Computed values

Crystal & Case & Method & Remark & Ground-state partial charge on Rh from Bader analysis [e] & Atoms-in-molecules (AIM) charge on Rh with the core vacancy present and its charge counted [e] & max–min spread in initial-state Rh 3d5/2 chemical shifts among like atoms [eV] \\
\hline
pristine rhodium (111) substrate & surface Rh atom (bonded to 9 Rh, and to C and W of the adsorbate; level with the adsorbate-free surface's top heavy atom; one of 3 alike) beside the adsorbed product of the step W(CO)5* → W(CO)4* + CO* (earlier: W(CO)6 dissociates at its bond to CO), adsorbate coverage of 1.01 per nm² & r2SCAN on r2SCAN+rVV10 geometries & the product may have lower forms & -0.09 & -0.20 & 0.17 \\